{"formula": "monoclinic PdFeTe2Se2", "sg": "P2/m", "xc": "PET-OMat-S (machine-learned potential)", "remark": "doubtful: it relaxed to a cell whose proportions differ from the given one's by over 8%", "bulk modulus B [GPa]": 34}
{"formula": "cubic KLaNbRuO6", "sg": "F-43m", "case": "+3% uniaxial deformation along [111]", "xc": "vdW-DF-cx", "net magnetization [μ_B/atom]": 0.00}
{"formula": "Ge5STe4", "sg": "Cm", "case": "-1.2% biaxial strain in the (001) plane", "xc": "PET-OMAD-S (machine-learned potential)", "E_strain [meV/atom]": 1.367, "avg. in-plane stress (+ = tension) [GPa]": -0.721}
{"formula": "orthorhombic TaTi3Si4", "sg": "Pmmm", "case": "-3% uniaxial deformation along [100]", "xc": "GGA-PBEsol", "volume per atom [A^3/atom]": 14.3}